According to r2SCAN+rVV10, C11H11N3S2 [P-1] has an electron mass (at 13° from the normal to the bc plane) of 1.6 m_e, an electron mass (at 4° from b) of 5.1 m_e and an electron mass (at 2° from the normal to the ab plane) of 23 m_e. According to r2SCAN+rVV10, C$_{15}$H$_{17}$Cl$_2$NO$_2$ [P$\bar{1}$, no. 2] has an electron mass (at 10° from [110]) of 13 m_e. At the r2SCAN+rVV10 level, F3 Sb1 [C2/m, no. 12] shows an electron mass (at 21° from c) of 0.87 m_e, an electron mass (at 6° from [101]) of 1.2 m_e and an electron mass (along b) of 1.5 m_e. According to r2SCAN, Cu1 O8 P2 Ti1 [P2$_1$/m, no. 11] has an electron mass (at 5° from [101]) of 23 m_e and an electron mass (along b) of 41 m_e. At the r2SCAN+U level, K4CrO4 [P-1] shows an electron mass (at 8° from [10−1]) of 0.74 m_e, an electron mass (at 14° from b) of 1.0 m_e and an electron mass (at 20° from [101]) of 1.9 m_e. According to r2SCAN+rVV10, NH$_4$Y(C$_2$O$_4$)(SO$_4$)·H$_2$O [P2$_1$/c, no. 14] has an electron mass (along b) of 1.8 m_e, an electron mass (at 7° from the normal to the bc plane) of 8.6 m_e and an electron mass (at 7° from c) of 9.5 m_e. According to r2SCAN+rVV10, Mg1 S4 Sb2 [C2/m, no. 12] has an electron mass (along b) of 0.20 m_e, an electron mass (at 20° from c) of 0.48 m_e and an electron mass (at 20° from the normal to the bc plane) of 0.93 m_e. According to r2SCAN, B10 Cd1 La2 O19 [C2, no. 5] has an electron mass (at 19° from a) of 40 m_e. At the r2SCAN level, Al1 La3 S7 V1 [P6$_3$, no. 173] shows an electron mass (in the ab plane) of 20 m_e and an electron mass (along c) of 2.3 m_e. At the r2SCAN+U level, FrWF6 [C2/c] shows an electron mass (along b) of 35 m_e and an electron mass (at 3° from [10−1]) of 38 m_e. According to r2SCAN, K2NbSi6O15 [P-1] has an electron mass (at 7° from [110]) of 12 m_e. According to r2SCAN+rVV10, Ag2 K2 Se4 Sn1 [P2/c, no. 13] has an electron mass (normal to the bc plane) of 0.15 m_e, an electron mass (along c) of 0.31 m_e and an electron mass (along b) of 0.39 m_e.